Simulation summary

r2SCAN predicts that an O atom (bonded to 1 In and 2 Ga; 3.99 Å from the defect) at interstitial H (charge +1; as a hydroxyl; nearest metals Zn at 2.3 Å, Zn at 2.4 Å, Ga at 2.5 Å, Ga at 2.8 Å and In at 3.2 Å) in amorphous phase of InGaZnO₄ (270 K/ps quench) (remark: not checked against measurements; a learned potential made the glass; without the cell's charged background, about 0.2 eV higher per unit of positive charge; with the core hole its sign may differ) has an O 1s BE shift (initial state only) vs. mean O BE of the defect-free film of 0.49 eV and an initial-state oxygen 1s core-electron binding energy minus that of the same atom without the defect of 0.39 eV.